AgGa4Al3 (P-1, #2), neutral aluminum vacancy (V_{Al}) (12-fold site), 32-atom cell, μi = μi(pure element) | r2SCAN (remark: doubtful) | E_form 0.11 eV
Cd2Hg2SSe3 (Pm) | r²SCAN0 | calculated largest gap near EF 1.458 eV | calculated ε(lowest unoccupied) − ε(highest occupied) 1.458 eV
Au8Cu3 (C2/m), neutral Cu vacancy (next to 12 Au), 33-atom cell, Cu-rich | SevenNet-0 (machine-learned potential) | E_form 0.24 eV
ramsdellite-type TiO2, rhodium substitutional on titanium (Rh_{Ti}), 1 out of 8 | TM (remark: doubtful: it includes the strain energy of another functional's geometry) | ΔE_sub 7.56 eV
Y3RhPd2InSn2(010) surface (Amm2, #38), film 19.9 angstroms in thickness | SevenNet-0 (machine-learned potential) | E_surf 0.96 J m-2
TaPt2 (I4/mmm, #139), aluminum substitutional on platinum (Al_{Pt}), 1 out of 18 | PBEsol | ΔE_sub 0.07 eV
MnGaSn(001) surface (I4/mmm, #139), film 6.1 angstroms in thickness | HSE06 | average DOS within approximately ±0.2 eV of the Fermi level 0.352 states/eV per atom | spin polarization P close to the Fermi level 6.62 % | largest on-site spin moment 4.029 Bohr magnetons
KCoCl3, (10-10) film, about 12 Å thick (on the ordered crystal's own axes), with Rb for the outermost K | SOGGA | average DOS within approximately ±0.2 eV of the Fermi level 0.851 states/eV per atom | spin polarization P close to the Fermi level -94.93 % | largest on-site spin moment 2.430 Bohr magnetons
HfZr3N2 (Cmmm, #65), neutral nitrogen vacancy (V_{N}) (site 3 of 3), 24 atoms per supercell | BEEF-vdW | average DOS within approximately ±0.4 eV of the Fermi level 0.600 states/eV per atom
Au3ZnSn3 (R-3, #148) | r²SCAN+SOC | E_f -0.05 eV atom⁻¹
Pb2PdCl6(001) surface (P2_1/c, #14), film 16.1 angstroms in thickness | PBEsol | electron affinity (EA) 4.72 eV
Cs6AlSb3 (P21/m), (010) surface, 6.4 Å film | r²SCAN+rVV10 | IP 1.78 eV
SrInAlTe4 (P4/nbm) | PBEsol | E_f -0.77 eV atom⁻¹
Li2Mg4Ni2Ag (Cm, #8) | PBEsol | average DOS within approximately ±0.4 eV of the Fermi level 0.450 states/eV per atom | enthalpy of mixing ΔH_mix from the P-3m1 end members Mg6Ni2Ag and Li6Ni2Ag -25.91 meV atom⁻¹
Sr2Hf3S8 (C2/m, #12), fluorine substitutional on sulfur (F_{S}) (site 1 of 3), 1 out of 16 | r2SCAN (remark: doubtful: the cells may differ in a second way, such as a distortion that only some of them made, so their differences needn't come from the stated change) | average bond length at the dopant site (4 nearest neighbors) 2.657 angstrom
InGaSTe, isolated sheet | PBEsol (remark: doubtful) | IP 4.98 eV
Ni5Ge3 (P6_3/mcm, #193), neutral nickel vacancy (V_{Ni}) (5-fold site), in the nickel-rich limit, using a cell of 32 atoms | AM05 (remark: doubtful: it includes the strain energy of another functional's geometry) | E_form 0.54 eV
RuCuZn2(110) surface (Fm-3m, #225), film 4.2 angstroms in thickness | r2SCAN | average DOS within approximately ±0.2 eV of the Fermi level 0.665 states/eV per atom
Ti3AlC (Cmcm, #63), neutral aluminum vacancy (V_{Al}), 30 atoms per supercell | r2SCAN | average outward displacement of the defect's nearest neighbors 0.005 angstrom | largest host-atom relaxation distance 0.058 angstrom
Hf4ZrC5(110) surface (I4/m, #87), film 20.7 angstroms in thickness | HSE06 | E_vac − EF 3.91 eV
PdAg2 (Pnma, #62), neutral silver vacancy (V_{Ag}) (site 2 of 2), in the palladium-rich limit, using a cell of 36 atoms | PET-OMat-S (machine-learned potential) | E_form 0.86 eV
ScAgSe2(010) surface (P2_12_12_1, #19), film 9.8 angstroms in thickness | CHGNet 0.3.0 (machine-learned potential) | E_surf 0.26 J m-2
Na2TiF6 (P-31m, #162), neutral titanium-on-sodium antisite (Ti_{Na}), 27 atoms per supercell | r2SCAN | largest host-atom relaxation distance 0.290 angstrom
IrCoPtAl(110) surface (P4mm, #99), film 7.8 angstroms in thickness | HSE06 | average DOS within approximately ±0.2 eV of the Fermi level 0.364 states/eV per atom | spin polarization P close to the Fermi level -33.42 % | largest on-site spin moment 2.372 Bohr magnetons
Sr3Zn6Al3SiGe2 (C2) | PBEsol | average DOS within approximately ±0.4 eV of the Fermi level 0.231 states/eV per atom | enthalpy of mixing ΔH_mix from the Imm2 end members SrZn2AlSi and SrZn2AlGe 0.395 meV atom⁻¹
Y3TaPt12 (P4/mmm, #123), neutral tantalum-on-yttrium antisite (Ta_{Y}) (site 2 of 2), 32 atoms per supercell | HSE06 | average DOS within approximately ±0.4 eV of the Fermi level 0.223 states/eV per atom
Ba2Pd6GeAs (R-3m), (11-20) surface, 13.3 Å film | r2SCAN | E_surf 0.90 J m-2
Mg5Sn2 (C2/c, #15), neutral magnesium-on-tin antisite (Mg_{Sn}), in the magnesium-rich limit, using a cell of 28 atoms | r²SCAN+SOC (remark: doubtful: it includes the strain energy of another functional's geometry) | E_form 0.31 eV
Mo3Ru2Ni (P-6m2, #187) | r2SCAN | cell length a 2.734 angstrom | unit-cell parameter c 13.07 angstrom
RbCrSe2(11-20) surface (P-3m1, #164), film 5.7 angstroms in thickness | mBEEF | electron affinity (EA) 3.74 eV
Hf2Ti5N7 (R-3m, #166) | SCAN+rVV10 | average DOS within approximately ±0.4 eV of the Fermi level 0.384 states/eV per atom
RbZnI3 (C2/m) | PBEsol | CBM effective mass 0.31 m_0